Computed values

MnZr2Se4 in C2/m by DFT-r2SCAN (remark: without scattering by electrons or spins; metallic, and in good metals electrons carry most of the heat; the lattice part leaves out scattering by electrons, so may be too high) → a-axis lattice thermal conductivity at 300 K (r2SCAN, phonon BTE) 2.32 W/m-K, κ<sub>L</sub> along b at 300 K (r2SCAN, phonon BTE) 3.58 W/m-K, lattice thermal conductivity κ<sub>L</sub> in the c direction at 300 K from the phonon BTE with the r2SCAN functional 2.45 W/m-K, lattice contribution to the thermal conductivity at 300 K (directional average, single isotope per element, r2SCAN + BTE) 2.79 W/m-K, lattice contribution to the thermal conductivity at 300 K, maximized over direction (Boltzmann equation, r2SCAN functional) 3.58 W/m-K
Li<sub>3</sub>ScO<sub>3</sub> in #148 by DFT-r2SCAN → a-axis lattice thermal conductivity at 300 K (r2SCAN, phonon BTE) 8.41 W/m-K, κ<sub>L</sub> along b at 300 K (r2SCAN, phonon BTE) 8.41 W/m-K, lattice thermal conductivity κ<sub>L</sub> in the c direction at 300 K from the phonon BTE with the r2SCAN functional 6.51 W/m-K, thermal-conductivity-weighted median phonon mean free path at 300 K from r2SCAN BTE calculations 34.2 nm, lattice contribution to the thermal conductivity at 300 K (directional average, single isotope per element, r2SCAN + BTE) 7.81 W/m-K, r2SCAN BTE 4ph share of heat-carrying phonon scattering at T = 300 K 3.7 %
antiperovskite Li3OBr in Pm-3m by DFT-r2SCAN → a-axis lattice thermal conductivity at 300 K (r2SCAN, phonon BTE) 5.14 W/m-K, κ<sub>L</sub> along b at 300 K (r2SCAN, phonon BTE) 5.14 W/m-K, lattice thermal conductivity κ<sub>L</sub> in the c direction at 300 K from the phonon BTE with the r2SCAN functional 5.14 W/m-K, thermal-conductivity-weighted median phonon mean free path at 300 K from r2SCAN BTE calculations 19.4 nm, lattice contribution to the thermal conductivity at 300 K (directional average, single isotope per element, r2SCAN + BTE) 5.24 W/m-K, r2SCAN BTE 4ph share of heat-carrying phonon scattering at T = 300 K 15.0 %
CuBe<sub>2</sub>GaSe<sub>4</sub> in #121 by DFT-r2SCAN → a-axis lattice thermal conductivity at 300 K (r2SCAN, phonon BTE) 17.82 W/m-K, κ<sub>L</sub> along b at 300 K (r2SCAN, phonon BTE) 17.82 W/m-K, lattice thermal conductivity κ<sub>L</sub> in the c direction at 300 K from the phonon BTE with the r2SCAN functional 15.25 W/m-K, thermal-conductivity-weighted median phonon mean free path at 300 K from r2SCAN BTE calculations 177.7 nm, lattice contribution to the thermal conductivity at 300 K (directional average, single isotope per element, r2SCAN + BTE) 17.69 W/m-K, r2SCAN four-phonon scattering fraction for heat-carrying modes at 300 K 9.3 %
Ca3BN3 in P4/mmm by DFT-r2SCAN → a-axis lattice thermal conductivity at 300 K (r2SCAN, phonon BTE) 13.20 W/m-K, κ<sub>L</sub> along b at 300 K (r2SCAN, phonon BTE) 13.20 W/m-K, lattice thermal conductivity κ<sub>L</sub> in the c direction at 300 K from the phonon BTE with the r2SCAN functional 4.99 W/m-K, thermal-conductivity-weighted median phonon mean free path at 300 K from r2SCAN BTE calculations 18.9 nm, lattice contribution to the thermal conductivity at 300 K (directional average, single isotope per element, r2SCAN + BTE) 10.71 W/m-K, r2SCAN BTE 4ph share of heat-carrying phonon scattering at T = 300 K 16.8 %
MgIn2S4 in Fd-3m by r²SCAN+rVV10 → a-axis lattice thermal conductivity at 300 K (r2SCAN, phonon BTE) 7.03 W/m-K, κ<sub>L</sub> along b at 300 K (r2SCAN, phonon BTE) 7.03 W/m-K, lattice thermal conductivity κ<sub>L</sub> in the c direction at 300 K from the phonon BTE with the r2SCAN functional 7.03 W/m-K, thermal-conductivity-weighted median phonon mean free path at 300 K from r2SCAN BTE calculations 137.9 nm, lattice contribution to the thermal conductivity at 300 K (directional average, single isotope per element, r2SCAN + BTE) 7.05 W/m-K, r2SCAN BTE 4ph share of heat-carrying phonon scattering at T = 300 K 8.2 %
In<sub>2</sub>(CN<sub>2</sub>)<sub>3</sub> in #167 by DFT-r2SCAN → a-axis lattice thermal conductivity at 300 K (r2SCAN, phonon BTE) 3.48 W/m-K, κ<sub>L</sub> along b at 300 K (r2SCAN, phonon BTE) 3.48 W/m-K, lattice thermal conductivity κ<sub>L</sub> in the c direction at 300 K from the phonon BTE with the r2SCAN functional 6.62 W/m-K, thermal-conductivity-weighted median phonon mean free path at 300 K from r2SCAN BTE calculations 24.7 nm, lattice contribution to the thermal conductivity at 300 K (directional average, single isotope per element, r2SCAN + BTE) 4.53 W/m-K, r2SCAN BTE 4ph share of heat-carrying phonon scattering at T = 300 K 31.3 %
Ba<sub>3</sub>Sn<sub>2</sub> in #96 by r²SCAN+rVV10 → a-axis lattice thermal conductivity at 300 K (r2SCAN, phonon BTE) 0.85 W/m-K, κ<sub>L</sub> along b at 300 K (r2SCAN, phonon BTE) 0.85 W/m-K, lattice thermal conductivity κ<sub>L</sub> in the c direction at 300 K from the phonon BTE with the r2SCAN functional 0.82 W/m-K, thermal-conductivity-weighted median phonon mean free path at 300 K from r2SCAN BTE calculations 20.6 nm, lattice contribution to the thermal conductivity at 300 K (directional average, single isotope per element, r2SCAN + BTE) 0.84 W/m-K, r2SCAN BTE 4ph share of heat-carrying phonon scattering at T = 300 K 6.3 %
BaZn<sub>2</sub>Si<sub>2</sub>O<sub>7</sub> in #63 by DFT-r2SCAN → a-axis lattice thermal conductivity at 300 K (r2SCAN, phonon BTE) 3.39 W/m-K, κ<sub>L</sub> along b at 300 K (r2SCAN, phonon BTE) 1.98 W/m-K, lattice thermal conductivity κ<sub>L</sub> in the c direction at 300 K from the phonon BTE with the r2SCAN functional 2.91 W/m-K, thermal-conductivity-weighted median phonon mean free path at 300 K from r2SCAN BTE calculations 26.3 nm, lattice contribution to the thermal conductivity at 300 K (directional average, single isotope per element, r2SCAN + BTE) 2.78 W/m-K, r2SCAN BTE 4ph share of heat-carrying phonon scattering at T = 300 K 11.0 %
Cu<sub>2</sub>BeGeTe<sub>4</sub> in #82 by DFT-r2SCAN → a-axis lattice thermal conductivity at 300 K (r2SCAN, phonon BTE) 11.91 W/m-K, κ<sub>L</sub> along b at 300 K (r2SCAN, phonon BTE) 11.91 W/m-K, lattice thermal conductivity κ<sub>L</sub> in the c direction at 300 K from the phonon BTE with the r2SCAN functional 10.84 W/m-K, thermal-conductivity-weighted median phonon mean free path at 300 K from r2SCAN BTE calculations 158.9 nm, lattice contribution to the thermal conductivity at 300 K (directional average, single isotope per element, r2SCAN + BTE) 11.88 W/m-K, r2SCAN BTE 4ph share of heat-carrying phonon scattering at T = 300 K 13.1 %
PrAsTe in #62 by DFT-r2SCAN → a-axis lattice thermal conductivity at 300 K (r2SCAN, phonon BTE) 4.37 W/m-K, κ<sub>L</sub> along b at 300 K (r2SCAN, phonon BTE) 6.35 W/m-K, lattice thermal conductivity κ<sub>L</sub> in the c direction at 300 K from the phonon BTE with the r2SCAN functional 3.33 W/m-K, thermal-conductivity-weighted median phonon mean free path at 300 K from r2SCAN BTE calculations 28.7 nm, lattice contribution to the thermal conductivity at 300 K (directional average, single isotope per element, r2SCAN + BTE) 4.76 W/m-K, r2SCAN BTE 4ph share of heat-carrying phonon scattering at T = 300 K 5.6 %
Ga<sub>2</sub>SnTe in #122 by DFT-r2SCAN → a-axis lattice thermal conductivity at 300 K (r2SCAN, phonon BTE) 9.19 W/m-K, κ<sub>L</sub> along b at 300 K (r2SCAN, phonon BTE) 9.19 W/m-K, lattice thermal conductivity κ<sub>L</sub> in the c direction at 300 K from the phonon BTE with the r2SCAN functional 8.18 W/m-K, thermal-conductivity-weighted median phonon mean free path at 300 K from r2SCAN BTE calculations 155.2 nm, lattice contribution to the thermal conductivity at 300 K (directional average, single isotope per element, r2SCAN + BTE) 9.02 W/m-K, r2SCAN BTE 4ph share of heat-carrying phonon scattering at T = 300 K 12.5 %
MgBeSn<sub>2</sub>P<sub>4</sub> in #82 by DFT-r2SCAN → a-axis lattice thermal conductivity at 300 K (r2SCAN, phonon BTE) 20.88 W/m-K, κ<sub>L</sub> along b at 300 K (r2SCAN, phonon BTE) 20.88 W/m-K, lattice thermal conductivity κ<sub>L</sub> in the c direction at 300 K from the phonon BTE with the r2SCAN functional 20.14 W/m-K, thermal-conductivity-weighted median phonon mean free path at 300 K from r2SCAN BTE calculations 276.9 nm, lattice contribution to the thermal conductivity at 300 K (directional average, single isotope per element, r2SCAN + BTE) 22.50 W/m-K, r2SCAN BTE 4ph share of heat-carrying phonon scattering at T = 300 K 6.5 %
Zn2SnSiP4 in I-4 by DFT-r2SCAN → a-axis lattice thermal conductivity at 300 K (r2SCAN, phonon BTE) 28.68 W/m-K, κ<sub>L</sub> along b at 300 K (r2SCAN, phonon BTE) 28.68 W/m-K, lattice thermal conductivity κ<sub>L</sub> in the c direction at 300 K from the phonon BTE with the r2SCAN functional 25.62 W/m-K, thermal-conductivity-weighted median phonon mean free path at 300 K from r2SCAN BTE calculations 490.7 nm, lattice contribution to the thermal conductivity at 300 K (directional average, single isotope per element, r2SCAN + BTE) 29.15 W/m-K, r2SCAN BTE 4ph share of heat-carrying phonon scattering at T = 300 K 8.1 %
LiGe2N3 in Cmc21 by DFT-r2SCAN → a-axis lattice thermal conductivity at 300 K (r2SCAN, phonon BTE) 42.07 W/m-K, κ<sub>L</sub> along b at 300 K (r2SCAN, phonon BTE) 53.59 W/m-K, lattice thermal conductivity κ<sub>L</sub> in the c direction at 300 K from the phonon BTE with the r2SCAN functional 61.84 W/m-K, thermal-conductivity-weighted median phonon mean free path at 300 K from r2SCAN BTE calculations 209.2 nm, lattice contribution to the thermal conductivity at 300 K (directional average, single isotope per element, r2SCAN + BTE) 58.52 W/m-K, r2SCAN BTE 4ph share of heat-carrying phonon scattering at T = 300 K 2.5 %
ZrCuSiAs-type LaZnAsO in P4/nmm by DFT-r2SCAN → a-axis lattice thermal conductivity at 300 K (r2SCAN, phonon BTE) 7.63 W/m-K, κ<sub>L</sub> along b at 300 K (r2SCAN, phonon BTE) 7.63 W/m-K, lattice thermal conductivity κ<sub>L</sub> in the c direction at 300 K from the phonon BTE with the r2SCAN functional 3.12 W/m-K, thermal-conductivity-weighted median phonon mean free path at 300 K from r2SCAN BTE calculations 21.5 nm, lattice contribution to the thermal conductivity at 300 K (directional average, single isotope per element, r2SCAN + BTE) 6.17 W/m-K, r2SCAN BTE 4ph share of heat-carrying phonon scattering at T = 300 K 7.0 %
Cu<sub>2</sub>ZnSiTeS<sub>3</sub> in #8 by DFT-r2SCAN → a-axis lattice thermal conductivity at 300 K (r2SCAN, phonon BTE) 6.49 W/m-K, κ<sub>L</sub> along b at 300 K (r2SCAN, phonon BTE) 5.12 W/m-K, lattice thermal conductivity κ<sub>L</sub> in the c direction at 300 K from the phonon BTE with the r2SCAN functional 5.86 W/m-K, thermal-conductivity-weighted median phonon mean free path at 300 K from r2SCAN BTE calculations 136.8 nm, lattice contribution to the thermal conductivity at 300 K (directional average, single isotope per element, r2SCAN + BTE) 5.74 W/m-K, r2SCAN BTE 4ph share of heat-carrying phonon scattering at T = 300 K 12.2 %
Cu<sub>2</sub>GaAlSe<sub>2</sub>S<sub>2</sub> in #5 by DFT-r2SCAN → a-axis lattice thermal conductivity at 300 K (r2SCAN, phonon BTE) 6.08 W/m-K, κ<sub>L</sub> along b at 300 K (r2SCAN, phonon BTE) 6.21 W/m-K, lattice thermal conductivity κ<sub>L</sub> in the c direction at 300 K from the phonon BTE with the r2SCAN functional 6.79 W/m-K, thermal-conductivity-weighted median phonon mean free path at 300 K from r2SCAN BTE calculations 166.7 nm, lattice contribution to the thermal conductivity at 300 K (directional average, single isotope per element, r2SCAN + BTE) 6.41 W/m-K, r2SCAN BTE 4ph share of heat-carrying phonon scattering at T = 300 K 13.2 %
Lu2CdSe4 in Fd-3m by r²SCAN+rVV10 → a-axis lattice thermal conductivity at 300 K (r2SCAN, phonon BTE) 3.86 W/m-K, κ<sub>L</sub> along b at 300 K (r2SCAN, phonon BTE) 3.86 W/m-K, lattice thermal conductivity κ<sub>L</sub> in the c direction at 300 K from the phonon BTE with the r2SCAN functional 3.86 W/m-K, thermal-conductivity-weighted median phonon mean free path at 300 K from r2SCAN BTE calculations 121.1 nm, lattice contribution to the thermal conductivity at 300 K (directional average, single isotope per element, r2SCAN + BTE) 3.89 W/m-K, r2SCAN BTE 4ph share of heat-carrying phonon scattering at T = 300 K 12.1 %
ErSc(BO<sub>3</sub>)<sub>2</sub> in #148 by DFT-r2SCAN → a-axis lattice thermal conductivity at 300 K (r2SCAN, phonon BTE) 8.56 W/m-K, κ<sub>L</sub> along b at 300 K (r2SCAN, phonon BTE) 8.56 W/m-K, lattice thermal conductivity κ<sub>L</sub> in the c direction at 300 K from the phonon BTE with the r2SCAN functional 7.27 W/m-K, thermal-conductivity-weighted median phonon mean free path at 300 K from r2SCAN BTE calculations 56.7 nm, lattice contribution to the thermal conductivity at 300 K (directional average, single isotope per element, r2SCAN + BTE) 8.27 W/m-K, r2SCAN BTE 4ph share of heat-carrying phonon scattering at T = 300 K 4.5 %
MgScCrS<sub>4</sub> in #74 by DFT-r2SCAN (remark: without scattering by spins) → a-axis lattice thermal conductivity at 300 K (r2SCAN, phonon BTE) 13.96 W/m-K, κ<sub>L</sub> along b at 300 K (r2SCAN, phonon BTE) 13.21 W/m-K, lattice thermal conductivity κ<sub>L</sub> in the c direction at 300 K from the phonon BTE with the r2SCAN functional 13.09 W/m-K, lattice contribution to the thermal conductivity at 300 K (directional average, single isotope per element, r2SCAN + BTE) 13.53 W/m-K, lattice contribution to the thermal conductivity at 300 K, maximized over direction (Boltzmann equation, r2SCAN functional) 13.96 W/m-K
MnAs<sub>2</sub>S<sub>4</sub> in #12 by r²SCAN+rVV10 (remark: without scattering by spins) → a-axis lattice thermal conductivity at 300 K (r2SCAN, phonon BTE) 1.76 W/m-K, κ<sub>L</sub> along b at 300 K (r2SCAN, phonon BTE) 4.00 W/m-K, lattice thermal conductivity κ<sub>L</sub> in the c direction at 300 K from the phonon BTE with the r2SCAN functional 0.90 W/m-K, lattice contribution to the thermal conductivity at 300 K (directional average, single isotope per element, r2SCAN + BTE) 2.15 W/m-K, lattice contribution to the thermal conductivity at 300 K, maximized over direction (Boltzmann equation, r2SCAN functional) 4.00 W/m-K
Cu2ZnSiSe2S2 in C2 by DFT-r2SCAN → a-axis lattice thermal conductivity at 300 K (r2SCAN, phonon BTE) 5.66 W/m-K, κ<sub>L</sub> along b at 300 K (r2SCAN, phonon BTE) 5.67 W/m-K, lattice thermal conductivity κ<sub>L</sub> in the c direction at 300 K from the phonon BTE with the r2SCAN functional 5.84 W/m-K, thermal-conductivity-weighted median phonon mean free path at 300 K from r2SCAN BTE calculations 172.3 nm, lattice contribution to the thermal conductivity at 300 K (directional average, single isotope per element, r2SCAN + BTE) 5.75 W/m-K, r2SCAN BTE 4ph share of heat-carrying phonon scattering at T = 300 K 12.3 %
arsenopyrite-type RuSbTe in #14 by DFT-r2SCAN → a-axis lattice thermal conductivity at 300 K (r2SCAN, phonon BTE) 17.49 W/m-K, κ<sub>L</sub> along b at 300 K (r2SCAN, phonon BTE) 18.22 W/m-K, lattice thermal conductivity κ<sub>L</sub> in the c direction at 300 K from the phonon BTE with the r2SCAN functional 18.63 W/m-K, thermal-conductivity-weighted median phonon mean free path at 300 K from r2SCAN BTE calculations 92.2 nm, lattice contribution to the thermal conductivity at 300 K (directional average, single isotope per element, r2SCAN + BTE) 19.11 W/m-K, r2SCAN BTE 4ph share of heat-carrying phonon scattering at T = 300 K 3.2 %
arsenopyrite-type RhP2 in P21/c by DFT-r2SCAN → a-axis lattice thermal conductivity at 300 K (r2SCAN, phonon BTE) 40.54 W/m-K, κ<sub>L</sub> along b at 300 K (r2SCAN, phonon BTE) 46.21 W/m-K, lattice thermal conductivity κ<sub>L</sub> in the c direction at 300 K from the phonon BTE with the r2SCAN functional 44.90 W/m-K, thermal-conductivity-weighted median phonon mean free path at 300 K from r2SCAN BTE calculations 157.3 nm, lattice contribution to the thermal conductivity at 300 K (directional average, single isotope per element, r2SCAN + BTE) 43.48 W/m-K, r2SCAN BTE 4ph share of heat-carrying phonon scattering at T = 300 K 1.7 %
Lu<sub>2</sub>ZrO<sub>5</sub> in #63 by DFT-r2SCAN → a-axis lattice thermal conductivity at 300 K (r2SCAN, phonon BTE) 12.79 W/m-K, κ<sub>L</sub> along b at 300 K (r2SCAN, phonon BTE) 8.73 W/m-K, lattice thermal conductivity κ<sub>L</sub> in the c direction at 300 K from the phonon BTE with the r2SCAN functional 13.90 W/m-K, thermal-conductivity-weighted median phonon mean free path at 300 K from r2SCAN BTE calculations 83.9 nm, lattice contribution to the thermal conductivity at 300 K (directional average, single isotope per element, r2SCAN + BTE) 11.84 W/m-K, r2SCAN BTE 4ph share of heat-carrying phonon scattering at T = 300 K 5.5 %
chalcopyrite CdSiAs<sub>2</sub> by DFT-r2SCAN → a-axis lattice thermal conductivity at 300 K (r2SCAN, phonon BTE) 7.86 W/m-K, κ<sub>L</sub> along b at 300 K (r2SCAN, phonon BTE) 7.86 W/m-K, lattice thermal conductivity κ<sub>L</sub> in the c direction at 300 K from the phonon BTE with the r2SCAN functional 7.09 W/m-K, thermal-conductivity-weighted median phonon mean free path at 300 K from r2SCAN BTE calculations 231.8 nm, lattice contribution to the thermal conductivity at 300 K (directional average, single isotope per element, r2SCAN + BTE) 7.72 W/m-K, r2SCAN BTE 4ph share of heat-carrying phonon scattering at T = 300 K 14.3 %
ZnMnTi2O6 in R3 by DFT-r2SCAN (remark: without scattering by spins) → a-axis lattice thermal conductivity at 300 K (r2SCAN, phonon BTE) 6.25 W/m-K, κ<sub>L</sub> along b at 300 K (r2SCAN, phonon BTE) 6.25 W/m-K, lattice thermal conductivity κ<sub>L</sub> in the c direction at 300 K from the phonon BTE with the r2SCAN functional 5.18 W/m-K, lattice contribution to the thermal conductivity at 300 K (directional average, single isotope per element, r2SCAN + BTE) 5.93 W/m-K, lattice contribution to the thermal conductivity at 300 K, maximized over direction (Boltzmann equation, r2SCAN functional) 6.25 W/m-K
ilmenite-type CaSnO<sub>3</sub> by DFT-r2SCAN → a-axis lattice thermal conductivity at 300 K (r2SCAN, phonon BTE) 13.84 W/m-K, κ<sub>L</sub> along b at 300 K (r2SCAN, phonon BTE) 13.84 W/m-K, lattice thermal conductivity κ<sub>L</sub> in the c direction at 300 K from the phonon BTE with the r2SCAN functional 9.53 W/m-K, thermal-conductivity-weighted median phonon mean free path at 300 K from r2SCAN BTE calculations 74.2 nm, lattice contribution to the thermal conductivity at 300 K (directional average, single isotope per element, r2SCAN + BTE) 12.59 W/m-K, r2SCAN four-phonon scattering fraction for heat-carrying modes at 300 K 3.2 % [measured: CaSnO3 (Pnma): thermal conductivity = 0.0333 W/(cm K) (ceramic, 338.6 K, sample density 5.08 g/cm3, water absorption 0.57%, longitudinal heat flow)]
ScAl<sub>3</sub>N<sub>4</sub> in #38 by DFT-r2SCAN → a-axis lattice thermal conductivity at 300 K (r2SCAN, phonon BTE) 117.45 W/m-K, κ<sub>L</sub> along b at 300 K (r2SCAN, phonon BTE) 71.94 W/m-K, lattice thermal conductivity κ<sub>L</sub> in the c direction at 300 K from the phonon BTE with the r2SCAN functional 70.24 W/m-K, thermal-conductivity-weighted median phonon mean free path at 300 K from r2SCAN BTE calculations 88.1 nm, lattice contribution to the thermal conductivity at 300 K (directional average, single isotope per element, r2SCAN + BTE) 86.60 W/m-K, r2SCAN BTE 4ph share of heat-carrying phonon scattering at T = 300 K 2.0 %
Ag2Al2TeS3 in C2 by DFT-r2SCAN → a-axis lattice thermal conductivity at 300 K (r2SCAN, phonon BTE) 0.82 W/m-K, κ<sub>L</sub> along b at 300 K (r2SCAN, phonon BTE) 0.75 W/m-K, lattice thermal conductivity κ<sub>L</sub> in the c direction at 300 K from the phonon BTE with the r2SCAN functional 0.83 W/m-K, thermal-conductivity-weighted median phonon mean free path at 300 K from r2SCAN BTE calculations 10.2 nm, lattice contribution to the thermal conductivity at 300 K (directional average, single isotope per element, r2SCAN + BTE) 0.79 W/m-K, r2SCAN BTE 4ph share of heat-carrying phonon scattering at T = 300 K 23.0 %
CeHf<sub>3</sub>O<sub>8</sub> in #2 by DFT-r2SCAN → a-axis lattice thermal conductivity at 300 K (r2SCAN, phonon BTE) 3.34 W/m-K, κ<sub>L</sub> along b at 300 K (r2SCAN, phonon BTE) 3.53 W/m-K, lattice thermal conductivity κ<sub>L</sub> in the c direction at 300 K from the phonon BTE with the r2SCAN functional 2.95 W/m-K, thermal-conductivity-weighted median phonon mean free path at 300 K from r2SCAN BTE calculations 12.9 nm, lattice contribution to the thermal conductivity at 300 K (directional average, single isotope per element, r2SCAN + BTE) 3.29 W/m-K, r2SCAN BTE 4ph share of heat-carrying phonon scattering at T = 300 K 7.9 %